DFT results

A (20-1)-oriented surface of monoclinic chromous bromide in C2/m (Br-terminated, with Cr beneath, from the bulk band edges) was studied in DFT-HSE06, where its electron affinity equals 3.34 eV.
Within DFT-r2SCAN, a (110)-oriented surface of cubic HfRu2Si in Fm-3m (HfRu2Si-terminated, with HfRu2Si beneath, from the bulk band edges) is found to have an electron affinity of 3.44 eV.
A (100)-oriented surface of monoclinic AsS2Sb2 in C2/m (Sb-terminated, with S and AsS beneath, from the bulk band edges) was studied in DFT-HSE06, where its electron affinity equals 3.54 eV.
Within DFT-r2SCAN, a (001)-oriented surface of tetragonal HfPt4Sb4Ti2 in I-42m (terminated by half a plane of HfSb2, with 2 Pt beneath, from the bulk band edges) is found to have an electron affinity of 3.60 eV.
A (10-10)-oriented surface of trigonal CdSe2Zn in P3m1 (CdSe-terminated, with ZnSe beneath, from the bulk band edges) was studied in r2SCAN+rVV10, where its electron affinity equals 4.47 eV.
The (112) surface of Ag2Cu2O3 in I41/amd (ending in half a plane of AgCuO2 over AgCuO, from the bulk band edges) was studied in DFT-r2SCAN, where its electron affinity equals 4.58 eV.
A (010)-oriented surface of monoclinic O8TaTi3 in P2 (terminated by 2 O, with Ti beneath, from the bulk band edges) was studied in DFT-HSE06, where its electron affinity equals 4.00 eV.
Within r2SCAN+rVV10, the (010) surface of BaYAuTeSe2 in Cmcm (ending in Ba over 2 Se, from the bulk band edges) is found to have an electron affinity of 1.39 eV.